DFT results

Q: What does DFT-PBEsol give for a S_i center in MoSi2 (molybdenum disilicide) (I4/mmm) (remark: not checked against measurements; a host atom left its site as it relaxed; may not be converged with the cell's size)?
A: The formation energy above that of the most favorable S site, at the Mo-rich extreme where the formation energy of a native defect falls to zero is 6.47 eV, the formation energy above that of the most favorable S site, at the Si-rich extreme where the formation energy of a native defect falls to zero is 4.69 eV and the relative formation energy of S (most stable site = 0) at chemical potentials midway between the two limits is 5.04 eV.